{"compound": "amorphous SiO2 surface model (OH coverage = 4.1 nm⁻²)", "system": "band of the Si-O stretch of OH bonded to Si (mixed with the bend of OH bonded to Si; motion of the slab's own bonds; the higher in wavenumber of 2 such; one mode per cell) at the reacting site before the step O-H* + SiMe3(NMe2) → O-SiMe2(NMe2)* + CH4, 1.5 nm² surface cell", "method": "rev-vdW-DF2", "remark": "such values missed their lab check in r2SCAN+rVV10; one small patch, and a learned potential made the glass", "harmonic frequency [cm^-1]": 1039}
{"compound": "zinc-blende InP", "space_group": "F-43m", "system": "P on In's site next to S on P's site, charge +1, C3v symmetry, local vibrational mode: the 2nd highest of 6 found about its light atoms", "method": "r2SCAN", "remark": "further local modes may be missing", "harmonic vibrational frequency [cm^-1]": 364, "harmonic vibrational frequency (64-site supercell, single k-point) [cm^-1]": 366}
{"compound": "ferroelectric orthorhombic hafnium(IV) oxide", "system": "carbon–nitrogen defect pair (C_{O}–N_{O}), charge -1, at a 4-fold site of O, C1 symmetry, local vibrational mode: the only one, mainly a stretch of Hf-C", "method": "RPBE at r2SCAN's lattice", "remark": "its lab check passed, but had no case like this; may lie within the host's longitudinal optical band", "harmonic vibrational frequency [cm^-1]": 797}
{"compound": "H-terminated Ge(100)-(2×1) (one H per dimer atom)", "system": "gain peak (mostly the antisymmetric C-H stretch of CH3 bonded to N; the lower in wavenumber of 2 such) in the infrared difference spectrum (after less before, reacting groups only, field normal to the surface, 20 cm-1 line width) of the step Ge-H* + SiMe3(NMe2) → Ge-NMe2* + SiHMe3, 1.3 nm² surface cell", "method": "r2SCAN+rVV10", "remark": "the product may have lower forms", "harmonic frequency [cm^-1]": 3054}
{"compound": "hydroxylated h-La2O3(0001) (10.0 OH nm⁻²)", "system": "band of the O-H stretch of weakly hydrogen-bonded OH bonded to three La (one mode per cell) at the reacting site after the step O-H* + O-HfCl3* → (O)2HfCl2* + HCl (earlier: HfCl4 binds at O-H and loses Cl as HCl), 1.2 nm² surface cell", "method": "rev-vdW-DF2", "remark": "such values missed their lab check in r2SCAN+rVV10; one of several forms of this termination; the product may have lower forms", "harmonic frequency [cm^-1]": 3636}
{"compound": "(0001) face of beta-Si3N4 carrying 6.0 NH2 sites and 6.0 NH sites per nm²", "system": "band of the Hf-N stretch of N bonded to two C and Hf (one mode per cell) at the reacting site before the step N-Hf(NH2)(NEtMe)2* + NH3 → N-Hf(NH2)2(NEtMe)* + HNEtMe (earlier: Hf(NEtMe)4 binds at N-H and loses NEtMe as HNEtMe, then NH3 replaces the grafted group's NEtMe with NH2, releasing HNEtMe), 1.5 nm² surface cell", "method": "r2SCAN+rVV10", "remark": "such values missed their lab check in r2SCAN+rVV10; less sure, as it couples to atoms that were held", "harmonic frequency [cm^-1]": 515, "harmonic wavenumber after deuteration (H → D) [cm^-1]": 459}
{"compound": "4H-SiC", "space_group": "P63mc", "system": "Cl on C's site next to P on Si's site, 4H polytype, charge +2, Cs symmetry, local vibrational mode: the 3rd highest of 3, mostly of atoms other than the defect's P, in a phonon gap", "method": "HSE06 at r2SCAN's lattice", "remark": "its lab check passed, but had no case like this", "harmonic vibrational frequency [cm^-1]": 677}
{"compound": "NH2/H-terminated Si(100)-(2×1) (one of each per dimer, all NH2 on the same side of the dimer row)", "system": "band of the torsion of CH3 bonded to C (mixed with the motion of the slab's own bonds; one mode per cell) at the reacting site after the step N-H* + Hf(NEtMe)4 → N-Hf(NEtMe)3* + HNEtMe, 1.2 nm² surface cell", "method": "r2SCAN+rVV10", "remark": "the product may have lower forms; less sure, as it couples to atoms that were held", "harmonic frequency [cm^-1]": 315, "harmonic wavenumber after deuteration (H → D) [cm^-1]": 249}
{"compound": "cubic yttrium sesquioxide", "space_group": "Ia-3", "system": "germanium–nitrogen defect pair (Ge_{Y}–N_{O}), charge +3, C1 symmetry, local vibrational mode: the highest of 2, mainly a stretch of O-N", "method": "HSE06 at r2SCAN's lattice", "remark": "its lab check passed, but had no case like this", "harmonic vibrational frequency [cm^-1]": 1161}
{"compound": "adsorbate-free Ru(0001)", "system": "band of the C-H stretch of CH3 bonded to N (the lower in wavenumber of 2 such; 2 modes per cell) at the reacting site before the step SiMe3* → SiMe2* + Me* (earlier: SiMe3(NMe2) dissociates at its bond to NMe2), 1.0 nm² surface cell", "method": "PBEsol", "remark": "such values missed their lab check in r2SCAN+rVV10", "intensity-weighted band centre (harmonic) [cm^-1]": 2668}
{"compound": "wurtzite GaN", "space_group": "P63mc", "system": "B on Ga's site next to interstitial N, charge +3, Cs symmetry, local vibrational mode: the 2nd highest of 13", "method": "HSE06 at r2SCAN's lattice", "harmonic vibrational frequency [cm^-1]": 1188}
{"compound": "tetragonal rutile tin(IV) oxide", "system": "gallium–nitrogen defect pair (Ga_{Sn}–N_{O}), charge +4, C1 symmetry, local vibrational mode: the 3rd highest of 4 found about its light atoms", "method": "HSE06 at r2SCAN's lattice", "remark": "its lab check passed, but had no case like this; may lie within the host's longitudinal optical band", "harmonic vibrational frequency [cm^-1]": 842}
{"compound": "bare Ir(111)", "system": "band of the scissor of CH2 bonded to C and Ir (mixed with the C-C stretch of CH2 bonded to C and Ir; one mode per cell) at the reacting site after the step Pt(MeCp)Me3 → C9H15Pt* + H* (Pt(MeCp)Me3 dissociates at a C-H bond of the ring's methyl), 1.0 nm² cell", "method": "rev-vdW-DF2", "remark": "such values missed their lab check in r2SCAN+rVV10; the product may have lower forms", "harmonic frequency [cm^-1]": 1425}
{"compound": "Si0.5Ge0.5(100) with OH on the Si atom and H on the Ge atom of every dimer, alternating sides along the row", "system": "band of the rock of CH3 bonded to N (mixed with the antisymmetric deformation of CH3 bonded to N; the highest in wavenumber of 3 such; 3 modes per cell) at the reacting site after the step O-H* + Hf(NMe2)4 → O-Hf(NMe2)3* + HNMe2, 1.2 nm² surface cell", "method": "r2SCAN+rVV10", "remark": "one random arrangement of the alloy; the product may have lower forms", "intensity-weighted band centre (harmonic) [cm^-1]": 1279}
{"compound": "zincblende gallium monoarsenide", "space_group": "F-43m", "system": "nitrogen in an interstitial position, charge +1, Cs symmetry, local vibrational mode: the 2nd highest of 3", "method": "HSE06 at r2SCAN's lattice", "remark": "the structure may be metastable in r2SCAN", "harmonic vibrational frequency (64-site supercell, single k-point) [cm^-1]": 703}
{"compound": "amorphous InGaZnO4 with 6.9 OH per nm²", "system": "band of the W-F stretch of F bonded to W (the lower in wavenumber of 2 such; one mode per cell) at the reacting site after the step O-H* + O-WF5* → (O)2WF4* + HF (earlier: WF6 binds at O-H and loses F as HF), 1.2 nm² cell", "method": "rev-vdW-DF2", "remark": "such values missed their lab check in r2SCAN+rVV10; one small patch, and a learned potential made the glass; the product may have lower forms", "harmonic frequency [cm^-1]": 589}